First-principles data

Crystal, Space group, Functional, B_0 [GPa]
Zr2Ta3Ge4, P21/c, r2SCAN+rVV10, 178
tetragonal AgCuHgSnTe4, I-4, r2SCAN meta-GGA, 45
monoclinic iron vanadium telluride FeVTe3, P2_1/m, r2SCAN+rVV10, 27
tetragonal Y-Zn-Sn compound YZnSn2, P4/nmm, r2SCAN meta-GGA, 67
wurtzite-derived MgGeN2, -, r2SCAN+rVV10, 165
BaBAsO5, P3121, r2SCAN meta-GGA, 84
monoclinic FeGa15Si8Te8, C2, r2SCAN+rVV10, 57
orthorhombic zinc beryllium oxide Zn2BeO3, Cmc2_1, r2SCAN+rVV10, 175
LaPO, P21/m, r2SCAN meta-GGA, 77
orthorhombic strontium beryllium oxide Sr2BeO3, Cmce, r2SCAN+rVV10, 111
CuSn2As3, Cc, DFT (PBEsol), 63
tetragonal gallium aluminum antimonide Ga2AlSb3, I-4m2, r2SCAN+rVV10, 56